Computed values

Within r2SCAN+rVV10, Ti₃Ir₂NiSi₃ in #189 is found to have a D(E) averaged from about 0.4 eV below to about 0.4 eV above EF of 0.649 states/eV per atom.
Cu3SbTe4 in Pmn21 was studied in LDA, where its D(E) averaged from about 0.4 eV below to about 0.4 eV above EF equals 0.439 states/eV per atom.
Au_Pd in TaPd₂ in #71 (1 in 18) was studied in HSE06 (remark: doubtful: the cells may differ in a second way, such as a distortion that only some of them made, so their differences needn't come from the stated change), where its D(E) averaged from about 0.4 eV below to about 0.4 eV above EF equals 0.455 states/eV per atom.
D022 NbPd₃ was studied in r2SCAN+SOC, where its D(E) averaged from about 0.4 eV below to about 0.4 eV above EF equals 0.476 states/eV per atom.
Ta₆NbN₇ in #38 was studied in r2SCAN+SOC, where its D(E) averaged from about 0.4 eV below to about 0.4 eV above EF equals 0.039 states/eV per atom.
Within HSE06, MnFe₂Pt₂Ni₅ in #12 is found to have a D(E) averaged from about 0.4 eV below to about 0.4 eV above EF of 0.279 states/eV per atom, a spin polarisation in the vicinity of the Fermi level of -32.72 % and a max. atomic spin moment ms of 3.926 Bohr magnetons.
Cuᵢ⁰ in SnSi₇ in #11 (32-atom cell) was studied in PBEsol, where its D(E) averaged from about 0.4 eV below to about 0.4 eV above EF equals 0.163 states/eV per atom.
Within r2SCAN, V_Al⁰ (14-fold site) in YAg₄Al₈ in #12 (26-atom cell) is found to have a D(E) averaged from about 0.4 eV below to about 0.4 eV above EF of 0.259 states/eV per atom.
Sn_Ge in Ni₅GeSi in #123 (1 in 4) was studied in HISS, where its D(E) averaged from about 0.4 eV below to about 0.4 eV above EF equals 0.167 states/eV per atom.
A neutral Au vacancy (site 2 of 3) in Au5Ag6Sn in Immm (36-atom cell) was studied in LDA, where its D(E) averaged from about 0.4 eV below to about 0.4 eV above EF equals 0.285 states/eV per atom.
Fe substituting for Cu in Pd2CuIn in P4/mmm (1 in 8) was studied in r2SCAN, where its D(E) averaged from about 0.4 eV below to about 0.4 eV above EF equals 0.300 states/eV per atom, its spin polarisation in the vicinity of the Fermi level equals -18.94 %, its total magnetic moment per cell equals 3.435 Bohr magnetons and its max. atomic spin moment ms equals 3.380 Bohr magnetons.
Within HSE06, Hf_Ta (next to 2 Nb, 2 Ta and 4 W) in Ta₂NbW₅ in #10 (12.5% Hf) is found to have a D(E) averaged from about 0.4 eV below to about 0.4 eV above EF of 0.513 states/eV per atom.